Calculated properties

compound & case & method & remark & core-level Mo 3d5/2 binding energy (from the Fermi level, calibrated to one measured line) [eV] & core-level Mo 3d5/2 binding-energy shift (relative to the substrate's own line) [eV] \\
\hline
Mo(110), with half a layer of O in threefold hollows (2×1) & surface Mo atom (bonded to O and 10 Mo, and to C and O of the adsorbate; 1.1 Å below the adsorbate-free surface's top heavy atom; one of 2 alike) beside reacted Mo(CO)6 (split into C5MoO5 (on Mo and O) and CO (on Mo)), coverage 0.89 per nm² & RPBE ΔSCF on r2SCAN+rVV10 geometries & its lab check passed, but had no case like this; other products may be lower & 228.04 & 0.14 \\